DFT results

Q: What does rev-vdW-DF2 give for an ordered monolayer of the thiol C6H5F9S (R-SH → RS* + ½ H2, R = 1H,1H,2H,2H-perfluorohexyl) on Rh(111) (clean surface) (molecular coverage 2.68 nm⁻², 1 per periodic cell) (remark: this kind of calculation missed its lab check)?
A: The monolayer thickness (from the uncoated surface's top atom to the molecules', not counting H) is 7.7 Å.

Q: What does rev-vdW-DF2 give for an ordered monolayer of the carboxylic acid C19H38O2 (R-COOH → RCOO* + H*, R = octadecyl, H* on a surface anion) on bare GaN(101̄0) surface (molecular coverage 2.43 nm⁻², 2 per periodic cell) (remark: this kind of calculation missed its lab check)?
A: The monolayer thickness (from the uncoated surface's top atom to the molecules', not counting H) is 12.2 Å.